Computed values

compound  case  theory  remark  result
W-site-doped 2H-WS2 (P63/mmc) with an atomic ratio Ta/(W + Ta) of 2% (3.7×10²⁰ cm⁻³)  layered bulk crystal, periodic neutral dopants, pristine r2SCAN+rVV10 cell, no SOC  TASK on r2SCAN+rVV10 geometries  the same calculation in HSE06 missed its lab check  optical effective mass along c (undoped host with as many holes in rigid bands) 0.768 m_e; optical effective mass perpendicular to c (undoped host with as many holes in rigid bands) 0.651 m_e
P63mc 4H-SiC with 2.78% Bi occupancy of the C sublattice (1.3×10²¹ cm⁻³)  periodically repeated neutral dopants, h site coordinated by 4 Si, r2SCAN lattice constants of the pristine host, site symmetry 3m, no SOC  DFT (r2SCAN)  the same calculation in HSE06 missed its lab check; another form is close in energy, and other methods may prefer it  optical effective mass along c (undoped host with as many electrons in rigid bands) 0.694 m_e; optical effective mass perpendicular to c (undoped host with as many electrons in rigid bands) 0.376 m_e
S-site-doped 2H-MoS2 (P63/mmc) with an atomic ratio As/(S + As) of 1% (3.7×10²⁰ cm⁻³)  layered bulk crystal, periodic neutral dopants, pristine r2SCAN+rVV10 cell, no SOC  r2SCAN on r2SCAN+rVV10 geometries  the same calculation in HSE06 missed its lab check  optical effective mass along c (undoped host with as many holes in rigid bands) 0.913 m_e; optical effective mass perpendicular to c (undoped host with as many holes in rigid bands) 0.734 m_e
ZnO:Lu (P63mc, [Lu] = 1.2×10²¹ cm⁻³, 2.78% of Zn sites)  neutral dopants in a periodic supercell, undoped r2SCAN lattice parameters, without SOC  DFT (r2SCAN)  the same calculation in HSE06 missed its lab check  optical effective mass along c (undoped host with as many electrons in rigid bands) 0.457 m_e; optical effective mass perpendicular to c (undoped host with as many electrons in rigid bands) 0.477 m_e